Calculated properties

According to rev-vdW-DF2, the band of the bend of OH bonded to Hf and Si (one mode per cell) at the reacting site after the step Hf-O-H* + ZnEt2 → Hf-O-ZnEt* + C2H6 (earlier: HfCl4 binds at O-H and loses Cl as HCl, then H2O replaces the grafted group's Cl with OH, releasing HCl (three times)) on α-cristobalite SiO2(101) with 4.9 single silanols per nm² (1.6 nm² cell) (remark: not checked against measurements; the product may have lower forms) has an integrated IR absorption intensity per cell, polarised along the surface normal of 4.0 km/mol.